HSE06 on r²SCAN geometries gives an In atom (with a share of the trapped electrons; neighbours O at 2.13, 2.21, 2.32 and 2.35 Å; nearest metal Zn at 2.89 Å; 3.44 Å from the defect) at an O vacancy holding one H (charge -1; as H on metal; the missing O was bonded to 1 In, 1 Ga and 2 Zn; nearest metals Ga at 1.7 Å, Zn at 2.0 Å, Zn at 2.4 Å, In at 3.1 Å and Ga at 3.2 Å) in InGaZnO4 in the amorphous phase (remark: such values missed their lab check, which had only other elements; a learned potential made the glass; it may ionize in a larger cell; metals trap two of the electrons, and in HSE06 such forms are almost never as stable as charge +1) a ¹¹⁵In nuclear quadrupole coupling constant (C_Q) of -203 MHz and an asymmetry parameter η of the electric field gradient tensor of 0.52.